First-principles data

Fd-3m Ti2C(100) on P-6m2 WN(10-10)
functional: r2SCAN+rVV10
work of separation: 2.74 J/m²
closest atomic contact across the interface: 1.97 angstrom
work function difference (Ti2C minus WN): -1.23 eV

Cu3Au (111) in contact with polar orthorhombic hafnia-type ZrO2 (110)
functional: r2SCAN+rVV10
remark: this method failed a lab check: a work of adhesion's change between two substrates
work of separation: 1.25 J/m²
effective work of adhesion min(W_sep, 2γ_metal): 1.25 J/m²
contact angle: 103 deg

F-43m ZnTe(110) on F-43m AlAs(100)
functional: r2SCAN+rVV10
work of separation: 0.84 J/m²
closest atomic contact across the interface: 2.32 angstrom
interface dipole potential: -1.17 eV

ThN (111)/CoSi2 (111) junction
functional: r2SCAN+rVV10
work of separation: 4.68 J/m²
closest atomic contact across the interface: 2.95 angstrom
work function difference (ThN minus CoSi2): -1.50 eV

Bi2O2Te (112)/InN (10-10) junction
functional: r2SCAN+rVV10
work of separation: 1.49 J/m²
closest atomic contact across the interface: 2.28 angstrom

trigonal GeO2 (10-10)/AlGaN2 (100) [wurtzite (11-20)] junction
functional: r2SCAN+rVV10
work of separation: 3.55 J/m²
closest atomic contact across the interface: 1.82 angstrom
interface dipole potential: 0.93 eV

Pt (001) in contact with BaO-ended BaTiO3 (001)
functional: r2SCAN+rVV10
remark: the interface didn't stay intact; this method failed a lab check: a work of adhesion's change between two substrates
work of separation: 1.06 J/m²
effective work of adhesion min(W_sep, 2γ_metal): 1.06 J/m²
contact angle: 125 deg

Fm-3m YSb(100) on P4/nmm PrOI(001)
functional: r2SCAN+rVV10
remark: this method failed a lab check: work of separation
work of separation: 0.22 J/m²

Nb (110)/Ag3AsS3 (11-20) junction
functional: r2SCAN+rVV10
remark: this method failed a lab check: work of separation
work of separation: 2.77 J/m²

Ag(001) on Mo-ended SrMoO3(001) (cubic perovskite structure)
functional: r2SCAN+rVV10
work of separation: 1.23 J/m²
effective work of adhesion min(W_sep, 2γ_metal): 1.23 J/m²
contact angle: 93 deg
interface spacing: 2.55 angstrom

Pt(001) on WO2(111) (tugarinovite structure)
functional: r2SCAN+rVV10
remark: this method failed its lab check
work of separation: 2.24 J/m²
effective work of adhesion min(W_sep, 2γ_metal): 2.24 J/m²
contact angle: 96 deg

tetragonal GeO2 (110)/GaSe (0001) [P6_3/mmc] junction
functional: r2SCAN+rVV10
work of separation: 0.30 J/m²
closest atomic contact across the interface: 3.11 angstrom
interface dipole potential: 0.34 eV

Pm-3m SrTiO3(100) on Pnma SrHfO3(010)
functional: r2SCAN+rVV10
work of separation: 3.05 J/m²
closest atomic contact across the interface: 1.92 angstrom
interface dipole potential: 2.21 eV

Cu (110)/Bi12GeO20 (110) junction
functional: r2SCAN+rVV10
remark: this method failed a lab check: work of separation
work of separation: 1.08 J/m²

KBr (100)/Ag2BaSnSe4 (001) junction
functional: r2SCAN+rVV10
work of separation: 0.22 J/m²
closest atomic contact across the interface: 3.12 angstrom
interface dipole potential: -1.02 eV

Hf5Te4 (110)/TiO2 (100) [P4_2/mnm] junction
functional: r2SCAN+rVV10
remark: this method failed a lab check: work of separation
work of separation: 1.23 J/m²